WCu₃O₆ (Pa3̄), gap: HSE06, wavelength: 193, period: 100, width: 30, height: 150 by Meep, on r2SCAN+U with the gap of HSE06 -> wire-grid extinction ratio at 193 nm 33.8 dB, wire-grid transmittance at 193 nm 27 %
chalcopyrite CuBSe₂ by r2SCAN meta-GGA -> volume 16.9 Å³ per atom
Ni₂MgO₄ (P4₁22) by r2SCAN+U -> volume 9.9 Å³ per atom
NiTe (R3m) by r2SCAN meta-GGA -> net moment 0.00 μB per atom